Simulation summary

stibnite diantimony trisulfide, N$_{S}$ center, substitutional on Wyckoff letter c (multiplicity 4), antimony coordination number 3, mean neighbour distance 2.75 Å by DFT-HSE06 (remark: this charge state isn't settled) => N–S nearest-neighbour bond length for charge +5 1.51 Å, N dopant offset from the lattice site at q = +5 0.56 Å, N–S nearest-neighbour bond length for charge +4 1.51 Å, N dopant offset from the lattice site at q = +4 0.43 Å, N–S nearest-neighbour bond length for charge +3 1.62 Å, N dopant offset from the lattice site at q = +3 0.32 Å